Simulation summary

| compound | symmetry | system | method | remark | r2SCAN adsorption energy of H relative to that of S [eV] |
|---|---|---|---|---|---|
| RhPt2P6 | Pbca, No. 61 | slab: large | r2SCAN meta-GGA | +0.02 eV and −0.08 eV on other faces | -0.35 |